Simulation summary

Calculations on pyridine adsorbed on a-HfO2 with a surface OH coverage of 6.7 per nm² (supercell area of 1.19 nm²) with r²SCAN+rVV10 (remark: one patch of a glass that a learned potential made) yield a shortest distance from the molecule's N to the surface's Hf of 2.52 Å and a total Bader charge of the adsorbed molecule of 0.04 e.